Compound; Case; Method; Remark; Result
single-layer GeSe with the SnS-type structure; strained by +4% along armchair and clamped along zigzag, atoms relaxed from a polar structure; DFT (LDA); not checked against measurements; "lattice parameter in the armchair direction 4.187 Å; lattice parameter in the zigzag direction 3.913 Å; thickness measured from the bottom atomic plane to the top atomic plane 2.56 Å; polar displacement of the metal atoms along the armchair direction 0.333 Å; in-plane 2D polarization 352 pC/m; cation effective charge over the full polar displacement 5.4 e"
single-layer SnTe with the SnS-type structure; after relaxation of an initially polar structure; DFT (LDA); "not checked against measurements; it has no polar well"; "lattice parameter in the armchair direction 4.436 Å; lattice parameter in the zigzag direction 4.436 Å; thickness measured from the bottom atomic plane to the top atomic plane 3.12 Å; polar displacement of the metal atoms along the armchair direction 0.001 Å"